Calculations on Ti2VC2 (titanium vanadium carbide) [#63] with r²SCAN yield a magnetic moment of 0.00 μB per atom.
With r²SCAN, we obtain for Mo2Pt9Zn intermetallic [#123] a magnetic moment of 0.22 μB per atom.
With r2SCAN+U, we obtain for SrY3Fe4O12 (strontium yttrium iron oxide) [#6] a magnetic moment of 0.00 μB per atom.
With r²SCAN, we obtain for RhAu5 intermetallic [#38] a magnetic moment of 0.00 μB per atom.